First-principles data

* potassium in place of an hafnium atom in amorphous Hf$_{41}$Si$_{11}$N$_{48}$, averaged over sites: RPBE on r2SCAN geometries (remark: not checked against measurements; a learned potential made the glass) substitution energy (against bulk K and bulk Hf) 3.37 eV
* one substitutional hydrogen atom on the molybdenum sublattice 1.2 Å below the hexagonal MoSi$_2$(10-11) surface terminated by silicon, H at the side of the vacancy, vacancy formation included: BEEF-vdW on rescaled rev-vdW-DF2 geometries (remark: the same calculation in rev-vdW-DF2 missed its lab check on pure metals; metastable, as the impurity lies lower away from the site) substitution energy (H taken from gaseous ½ H2, Mo returned to solid Mo) 2.38 eV, segregation energy (from the like site 4.6 Å deep, negative if this site is favored) -1.40 eV